{"compound": "VRh2Pt", "space_group": "Ama2", "system": "neutral Rh-on-V antisite, 32-atom cell, from the pure elements", "method": "r²SCAN+SOC", "remark": "doubtful: it includes the strain energy of another functional's geometry", "defect formation enthalpy ΔHf [eV]": 2.16}